DFT results

GAM run on RhTeS2(11-20) slab (R-3m), slab thickness = 5.3 Å finished: density of states within about 0.2 eV of the Fermi level = 0.616 states/eV per atom
HSE12 run on Cu2AsSe2S(010) slab (Cmc2_1), slab thickness = 3.7 Å (remark: doubtful) finished: density of states within about 0.2 eV of the Fermi level = 0.323 states/eV per atom
HSE06 run on Ir5Rh4(001) slab (I4/mmm), slab thickness = 5.7 Å (remark: doubtful) finished: density of states within about 0.2 eV of the Fermi level = 0.872 states/eV per atom
HSE06 run on BaSrPt2Ga2 (P-3m1) finished: density of states within about 0.2 eV of the Fermi level = 0.457 states/eV per atom
PBEsol run on Sc2InSe(11-20) slab (P6_3/mmc), slab thickness = 5.4 Å finished: density of states within about 0.2 eV of the Fermi level = 0.951 states/eV per atom
HSE06 run on Mg2RhAu(110) slab (Fm-3m), slab thickness = 4.5 Å finished: density of states within about 0.2 eV of the Fermi level = 0.259 states/eV per atom
HSE06 run on MoCoNi2, (001) film, about 8 Å thick ({0001} on the underlying hexagonal axes), with Pt for the outermost Co finished: density of states within about 0.2 eV of the Fermi level = 0.478 states/eV per atom
PBEsol run on Zr6MoAg (C2/m), (100) surface, 11.6 Å film finished: density of states within about 0.2 eV of the Fermi level = 1.052 states/eV per atom
LDA run on IrNi3 (P4/mmm), (110) surface, 9.2 Å film finished: density of states within about 0.2 eV of the Fermi level = 1.873 states/eV per atom, spin polarisation near the Fermi level = -24.06 %, largest spin moment on one atom = 0.591 μB
WC run on PdCu3 (P6_3/mmc) finished: density of states within about 0.2 eV of the Fermi level = 0.357 states/eV per atom
PBEsol run on Ba3Mg2 (P4/mmm), (101) surface, 8.4 Å film (remark: doubtful) finished: density of states within about 0.2 eV of the Fermi level = 1.288 states/eV per atom
PBEsol run on Co3NiAl3(11-20) slab (R3m), slab thickness = 4.0 Å finished: density of states within about 0.2 eV of the Fermi level = 1.275 states/eV per atom, spin polarisation near the Fermi level = -60.34 %, largest spin moment on one atom = 1.631 μB
r2SCAN run on CaSn2(11-20) slab (R-3m), slab thickness = 4.4 Å finished: density of states within about 0.2 eV of the Fermi level = 0.446 states/eV per atom
PBEsol run on CoNi2(0001) slab (P-3m1), slab thickness = 12.0 Å finished: density of states within about 0.2 eV of the Fermi level = 1.274 states/eV per atom, spin polarisation near the Fermi level = -74.26 %, largest spin moment on one atom = 1.753 μB
HSE12s+SOC run on La2PtPd2(001) slab (Immm), slab thickness = 12.1 Å finished: density of states within about 0.2 eV of the Fermi level = 0.593 states/eV per atom
PBEsol run on Sr2CoPtO6 (I4/m) finished: density of states within about 0.2 eV of the Fermi level = 0.599 states/eV per atom, spin polarisation near the Fermi level = -55.61 %, shear modulus (Hill average) = 51.19 GPa, Young's modulus (Hill average) = 137.5 GPa, elastic constant C11 = 277.8 GPa, elastic constant C12 = 125.0 GPa
PBEsol run on CoAlGe (P4/nmm), (100) surface, 11.7 Å film finished: density of states within about 0.2 eV of the Fermi level = 0.533 states/eV per atom, largest spin moment on one atom = 0.000 μB
HSE06 run on ZrNb2C2, (100)-oriented slab, ~10 Å thick, indexed on the ordered crystal's axes, outermost C replaced by Si finished: density of states within about 0.2 eV of the Fermi level = 0.367 states/eV per atom
r2SCAN run on ScHfCu, (100)-oriented slab, slab thickness of about 8 Å finished: density of states within about 0.2 eV of the Fermi level = 1.207 states/eV per atom
r2SCAN run on TiTaZnC(11-20) slab (R3m), slab thickness = 4.6 Å finished: density of states within about 0.2 eV of the Fermi level = 0.715 states/eV per atom
LDA run on HfAuAl(11-20) slab (P6_3/mmc), slab thickness = 4.4 Å finished: density of states within about 0.2 eV of the Fermi level = 0.850 states/eV per atom
PBEsol run on LaAu, (001)-oriented slab, about 9 Å thick, with silver in place of the outermost gold finished: density of states within about 0.2 eV of the Fermi level = 1.093 states/eV per atom
r2SCAN+SOC run on Ti5Ru3(110) slab (P4/mmm), slab thickness = 4.3 Å finished: density of states within about 0.2 eV of the Fermi level = 1.215 states/eV per atom
r2SCAN run on La2Pd2SiAs(11-20) slab (P-6m2), slab thickness = 8.6 Å finished: density of states within about 0.2 eV of the Fermi level = 0.697 states/eV per atom
PBEsol run on Zr3CoBi(010) slab (P2_1/m), slab thickness = 7.9 Å finished: density of states within about 0.2 eV of the Fermi level = 1.091 states/eV per atom
PBEsol run on RuAl6Si2(10-10) slab (P-62m), slab thickness = 5.8 Å finished: density of states within about 0.2 eV of the Fermi level = 0.321 states/eV per atom
PBEsol run on Sc4PdGa3(110) slab (P4/mmm), slab thickness = 9.4 Å finished: density of states within about 0.2 eV of the Fermi level = 0.761 states/eV per atom
PBEsol run on BaIrNiSi2(100) slab (I-4m2), slab thickness = 8.0 Å finished: density of states within about 0.2 eV of the Fermi level = 0.553 states/eV per atom
r2SCAN+D3(BJ) run on CaY2O2 (I4/mmm), (100) surface, 3.9 Å film (remark: doubtful) finished: density of states within about 0.2 eV of the Fermi level = 0.858 states/eV per atom
LDA run on TiV3(100) slab (P4/nmm), slab thickness = 8.9 Å finished: density of states within about 0.2 eV of the Fermi level = 1.312 states/eV per atom
HSE06 run on MgGa3(111) slab (Pm-3m), slab thickness = 11.9 Å finished: density of states within about 0.2 eV of the Fermi level = 0.300 states/eV per atom
r2SCAN+SOC run on CaMgLa2 (P4mm), (110) surface, 10.4 Å film finished: density of states within about 0.2 eV of the Fermi level = 1.191 states/eV per atom